{"compound": "gaseous MoF5(hmds)⁻", "system": "doublet, anion of: (bis(trimethylsilyl)amido)pentafluoromolybdenum", "method": "ωB97X-D3(BJ)", "min. Mo-F distance (centre to ligand) [Å]": 1.874, "maximum centre-to-ligand Mo–F distance [Å]": 1.925, "molybdenum–nitrogen distance [Å]": 2.020, "smallest angle between two Mo–F bonds at the same Mo atom [deg]": 87, "∠(F–Mo–F)_max [deg]": 179, "smallest ∠(F–Mo–N) [deg]": 90}